Calculated properties

Formula; Space group; Method; Result
PrRu2Si2; I4/mmm; r2SCAN meta-GGA; "number of electrons in occupied 5d states per Pr atom 2.1; band center ε_5d − E_F of occupied Pr states -2.68 eV; number of electrons in occupied 4d states per Ru atom 7.5; band center ε_4d − E_F of occupied Ru states -2.46 eV; number of electrons in occupied 3p states per Si atom 2.7; band center ε_3p − E_F of occupied Si states -3.36 eV"
SrZn2N2; P-3m1, no. 164; r²SCAN shifted to the HSE06 gap; "n_o(589 nm) 2.74; n_c(589 nm) 2.82"
C15H19NO5; P-1, no. 2; r²SCAN+rVV10; "average Bader volume of C 8.6 Å^3; average Bader volume of H 6.3 Å^3; average Bader volume of O 15.6 Å^3; average Bader volume of N 6.7 Å^3"
MoPd9Cu2; P4/mmm, no. 123; r2SCAN meta-GGA; "number of electrons in occupied 4d states per Mo atom 5.0; band center ε_4d − E_F of occupied Mo states -3.17 eV; number of electrons in occupied 4d states per Pd atom 9.3; band center ε_4d − E_F of occupied Pd states -2.90 eV; number of electrons in occupied 3d states per Cu atom 9.8; band center ε_3d − E_F of occupied Cu states -2.03 eV"
Y4AgIn; P4/mmm, no. 123; r2SCAN meta-GGA; "nearest-neighbour Y–Ag distance 3.15 Å; nearest-neighbour Y–In distance 3.26 Å"
BaIn; Cmcm, no. 63; r2SCAN meta-GGA; ΔH_f -0.58 eV/atom
BaSnF6; R-3, no. 148; r2SCAN meta-GGA; "B/G 1.63; P-wave velocity V_P 3.85 km s⁻¹; v_t 2.24 km s⁻¹; average sound speed v_avg 2.48 km s⁻¹; Debye temperature T_D 302 K; κ_min 0.78 W/mK"
SrCuNiF6; C2, no. 5; r²SCAN+U; ΔH_f -2.77 eV/atom
LaZnGa; P63/mmc; r2SCAN meta-GGA; "Zn quadrupolar coupling constant C_Q (absolute value) 26.4 MHz; Zn NQR frequency ν_NQR (highest line) 7.92 MHz; electric field gradient V_zz at Ga 1.62 ×10²¹ V/m²; asymmetry parameter of the electric field gradient at Ga 0.00; Ga quadrupolar coupling constant C_Q (absolute value) 6.68 MHz; Ga NQR frequency ν_NQR (highest line) 3.34 MHz"
Th2CBr3; C2/m, no. 12; r²SCAN+SOC; "valence-band spin splitting 0.00 meV; k-linear spin-splitting coefficient of the valence band 0.00 eV Å; conduction-electron spin splitting 0.00 meV; coefficient α of the linear-in-k spin splitting in the conduction band 0.00 eV Å"
NbWMn4; F-43m, no. 216; r2SCAN meta-GGA; "electric field gradient V_zz at Mn 1.20 ×10²¹ V/m²; asymmetry parameter of the electric field gradient at Mn 0.38; Mn quadrupolar coupling constant C_Q (absolute value) 9.56 MHz; Mn NQR frequency ν_NQR (highest line) 2.79 MHz"
C19H12Cl2N2O4; P-1, no. 2; r²SCAN+rVV10; "energy above the convex hull 380 meV per atom; cohesive energy of the solid 5.19 eV/atom; density ρ 1.60 g/cm^3"
YScZn10; Pmmm, no. 47; r2SCAN meta-GGA; "L* 78; colour parameter a* -1; b* coordinate in CIELAB colour space 0.00; metric chroma C*_ab 1"
Hf2Ti4Ge3C3; C2/c; r2SCAN meta-GGA; maximum ρλ over the transport axes 26.2 ×10⁻¹⁶ Ω m²
RbTmSiSe4; P21/m, no. 11; r²SCAN+rVV10; effective mass of electrons 0.72 m0
NaAl2WO6; C2/c, no. 15; HSE06 hybrid DFT; calculated band gap E_g 2.53 eV
La2Rh4Ge3P; P-4m2, no. 115; r2SCAN meta-GGA; "real permittivity ε′ at 633 nm -0.15; Im(ε) at 633 nm 11"
ScIrGa; Pnma, no. 62; r2SCAN meta-GGA; "C44 55.5 GPa; C55 31.8 GPa; C66 18.9 GPa"
LaNiIrGe2; I-4m2, no. 119; r2SCAN meta-GGA; "number of electrons in occupied 5d states per Ir atom 8.1; band center ε_5d − E_F of occupied Ir states -3.25 eV; number of electrons in occupied 4s states per Ge atom 1.4; band center ε_4s − E_F of occupied Ge states -9.43 eV; number of electrons in occupied 4p states per Ge atom 2.9; band center ε_4p − E_F of occupied Ge states -3.72 eV"
ZrVIr; Imma, no. 74; r2SCAN meta-GGA; "Im ε_inter at ħω = 3 eV 20; Im ε_inter at ħω = 5 eV 13"
Zr4RuCu3; P4/mmm, no. 123; r2SCAN meta-GGA; "mean Bader charge on zirconium atoms 1.35 e; mean Bader charge on ruthenium atoms -1.90 e; mean Bader charge on copper atoms -1.17 e"
cubic K2LiAlF6; Fm-3m, no. 225; r2SCAN meta-GGA; E(VB) − E(VB−1) 0.00 eV
Sc2HfRh4Zn; R-3m, no. 166; r2SCAN meta-GGA; "mean Bader charge on scandium atoms 1.58 e; mean Bader charge on hafnium atoms 1.65 e; mean Bader charge on rhodium atoms -1.25 e; mean Bader charge on zinc atoms 0.19 e"
CaRhP2O7; Imma; r2SCAN meta-GGA; "electric field gradient V_zz at Ca -2.88 ×10²¹ V/m²; asymmetry parameter of the electric field gradient at Ca 0.86; Ca quadrupolar coupling constant C_Q (absolute value) 2.84 MHz; Ca NQR frequency ν_NQR (highest line) 0.561 MHz; electric field gradient V_zz at Rh 6.71 ×10²¹ V/m²; asymmetry parameter of the electric field gradient at Rh 0.56"